According to GGA-PBEsol, CaRhSiN in P4/nmm has a V/N of 15.4 A^3/atom.

According to SevenNet-l3i5 (machine-learned potential), NbMoNi6 in P-3m1 (2 + 2 superlattice) has a V/N of 12.1 A^3/atom.

According to MS-PBEl, YAsTe in Pnma has a V/N of 25.4 A^3/atom.

According to LAK, vanadium disilicide (VSi₂) in I4/mmm (remark: doubtful: it includes the strain energy of another functional's geometry) has a formation energy of -0.31 eV/atom. When VSi2 (P6222) is measured, the formation enthalpy is -125.52 kJ/mol (298 K).

According to SevenNet-0 (machine-learned potential), Sc₃GeS₂ in Immm has a G_Hill of 29.42 GPa, a modulus of elasticity (Hill average) of 79.08 GPa, a VRH Poisson's ratio of 0.344, an aggregate compressional wave velocity V_P of 5.585 km s⁻¹, a transverse sound velocity v_t of the polycrystalline aggregate of 2.724 km s⁻¹ and an elastic Debye temperature θ_D of 341.7 K.

At the HSE06 level, Sr₃Ca₃SeTeS₄ in C2 (2 + 2 superlattice) shows a volumetric mass density of 3.624 g/cc, a mean nearest-neighbour (NN) spacing of 2.918 Å, a length of lattice vector a of 7.390 Å, a cell parameter along the b axis of 12.80 Å, a c-axis lattice parameter of 14.13 Å and an angle β between the conventional lattice vectors a and c of 100.1 degrees.

At the r²SCAN level, Y₄C₂SeS in R3m (1 + 1 superlattice) shows a formation energy of -1.45 eV/atom.

According to r²SCAN, Au₂Ga in Pnma (remark: doubtful: the cells may differ in a second way, such as a distortion that only some of them made, so their differences needn't come from the stated change) has a volumetric mass density of 14.59 g/cc, a mean nearest-neighbour (NN) spacing of 2.594 Å, a length of lattice vector a of 7.067 Å, a cell parameter along the b axis of 3.423 Å, a c-axis lattice parameter of 8.725 Å and a mean interatomic distance between gallium and its 9 nearest neighbouring atoms of 2.833 Å.

According to GGA-PBEsol, MoWIr₂Co₄ in Amm2 (1 + 1 superlattice) has a mean density of states in a window of roughly ±0.4 eV centred on E_F of 0.832 states/eV per atom, a spin polarization P close to the Fermi level of 0.92 % and a highest spin moment of any atom of 0.480 μ_B.

According to r²SCAN, YBiIn₂O₆ in P3̄m1 (1 + 1 superlattice) has a volumetric mass density of 7.029 g/cc, a mean nearest-neighbour (NN) spacing of 2.163 Å, a length of lattice vector a of 3.677 Å, a c-axis lattice parameter of 12.58 Å, a mean interatomic distance between yttrium and its 6 nearest neighbouring atoms of 2.325 Å and a mean interatomic distance between bismuth and its 6 nearest neighbouring atoms of 2.397 Å.

According to MACE-MPA-0 (machine-learned potential), Ru₃Co₂Ni in P3m1 has an elastic stiffness c44 of 96.36 GPa, a VRH Poisson's ratio of 0.278, an aggregate compressional wave velocity V_P of 6.159 km s⁻¹, a transverse sound velocity v_t of the polycrystalline aggregate of 3.415 km s⁻¹ and an elastic Debye temperature θ_D of 486.0 K.

At the r²SCAN level, MoPtSi in Pnma shows a calculated band gap E_g of 0.00 eV.

According to HSE06, SrZnPF in P4/nmm has a calculated band gap E_g of 1.76 eV.

According to GGA-PBEsol, BaSrPb₂Br₂ in R3̄m (2 + 2 superlattice) has a formation energy of -1.34 eV/atom.

At the r²SCAN level, PtSnO in Pca2₁ shows an electron effective mass m* of 0.27 mₑ.

At the r²SCAN level, Nb₂B₃ in Cmcm shows a V/N of 10.1 A^3/atom.